First-principles data

Within r2SCAN+rVV10, an N atom (bonded to 3 Si of the surface) of reacted NF3 (split into N (on Si) and 3 × F (on Si)) on Si(100)-(2×1) with two F atoms per dimer, one at each end (at a coverage of 0.85/nm²) (remark: other products may be lower) is found to have a minimum adsorbate–substrate bond length d(N–Si) of 1.71 Å, a longest N–Si(surf) bond length of 1.82 Å and a height h above the top non-H atom of the adsorbate-free slab of -2.0 Å. Within r2SCAN+rVV10, a surface N atom (bonded to 2 Si, and to C of the adsorbate; 0.3 Å below the adsorbate-free surface's top heavy atom) beside intact adsorbed RuCp2 on bare β-Si3N4(0001) (coverage 0.67 per nm²) (remark: the surface is metastable, as it has a lower form; partly dissociated, with a bond stretched by over 18%) is found to have a shortest N–Si bond length of 1.72 Å, a d_max(N–Si) of 1.73 Å and a distance from surface N to the bonded C atom of the adsorbate of 1.47 Å.